Calculated properties

low-density non-crystalline InGaZnO4 (mass density 5.24 g/cm³), In atom (bonded to 5 O; 3.45 Å from the defect) at interstitial H (charge -1; as H on metal; nearest metals Ga at 1.6 Å, Zn at 3.1 Å, Zn at 3.2 Å, Ga at 3.2 Å and Zn at 3.3 Å) | r²SCAN (remark: not checked against measurements; a learned potential made the glass; usually not the lowest form at this charge; without the cell's charged background, about 0.2 eV higher per unit of positive charge; with the core hole its sign may differ) | initial-state chemical shift of the In 1s binding energy from its mean in the defect-free film: -0.54 eV | In 1s binding energy shift in the initial-state approximation, relative to the same atom without the defect: -0.04 eV
conversion of adsorbed N2H4 and adsorbed oxygen into adsorbed NH2NH and adsorbed OH on Mo(111) | harmonic transition-state theory on rev-vdW-DF2 (remark: this method missed its lab check on barriers) | log10 of the forward rate constant in site⁻¹ s⁻¹ at 200 °C and unit coverages: 12.8 | log10 of the forward rate constant in site⁻¹ s⁻¹ at 300 °C and unit coverages: 12.8 | log10 of the forward rate constant in site⁻¹ s⁻¹ at 400 °C and unit coverages: 12.8 | log10 of the backward rate constant in site⁻¹ s⁻¹ at 300 °C and unit coverages: 7.7
α-Al2O3, rhenium substituting for aluminum (ReAl) | G0W0 from r2SCAN + r2SCAN relaxation energies (remark: spin-orbit coupling matters here, and is left out; less sure for a partly filled d or f shell; an unsure finite-size correction; the carriers may be the host's own; a charge may not be stable; the host's gap may be too narrow; not converged with the cell's size; not checked against measurements) | (+3/+4) level relative to the valence band maximum: 1.13 eV
amorphous SiO2 film surface with an areal OH density of 4.1/nm², reaction O-H* + Ru(EtCp)2 → O-Ru(EtCp)* + EtCpH (Ru(EtCp)2 = bis(ethylcyclopentadienyl)ruthenium) at a full inhibitor layer of benzotriazole (bound by benzotriazole + OH* → C6H4N3* + H2O; 2.1 per nm²), 1.45 nm² cell, gas at 10 Pa | transition-state theory on ωB97M-V//r2SCAN+rVV10 (remark: not checked against measurements; one patch of a glass that a learned potential made; the separated products may be too high; the slab has a lower form; with estimated vibrations) | Arrhenius activation energy for desorption of the gaseous product at 250 °C: 1.08 eV | log10 of the desorption rate constant of the gaseous product in s⁻¹ at 250 °C: 7.4